[DFT (LDA)] C4H9NO2Se (P-1), at 6 GPa: electron effective mass m* = 4.36 m0
[DFT-r2SCAN] Sc4CGa2 (I4/mmm), on the lattice of Y4CGa2 (remark: doubtful: the average over energy may be far from the value at the Fermi level itself, and can even change the other way): electronic density of states near the Fermi level (within about 0.2 eV) = 0.277 states/eV per atom